formula & symmetry & case & functional & remark & calculated band gap [eV] & experimental value \\
\hline
2H-WS2 & - & +1% [11-20] uniaxial strain & LC-ωPBE & - & 5.27 & unstrained WS2 (P63/mmc): band gap 1.4 eV (bulk, indirect) \\
InSbTe3 & R3m & +1.5% shear strain between [1-100] and [0001] & r2SCAN+D3(BJ) & doubtful: the gap is so narrow that the bands may be crossed or inverted & 0.10 & - \\
TaZrCGe & P-6m2, no. 187 & in the HfZrCGe lattice & HSE12s & - & 0.00 & - \\
La4SbAs3 & Pm-3m, no. 221 & - & SCAN & - & 0.00 & - \\
Sn2GeSTe2 & P3m1, no. 156 & - & LDA & - & 0.33 & - \\
AgLiCu2Br4 & I222 & on the lattice of KLiCu2Br4 & HSEsol & - & 2.09 & - \\
Hf3RuGa2 & P4/mmm, no. 123 & - & HISS+SOC & - & 0.00 & - \\
YAgSi & P-62m, no. 189 & - & GGA-PBEsol & - & 0.00 & - \\
Ga2AlP3 & I-4m2, no. 119 & pressurized to 6 GPa & HSE & - & 2.17 & - \\
BeHgCdS3 & Imm2, no. 44 & - & HSE & - & 1.94 & - \\
TaNiGe & P-62m, no. 189 & - & HSE & - & 0.00 & - \\
SrTeF6 & C2/m, no. 12 & - & HSE & - & 5.68 & - \\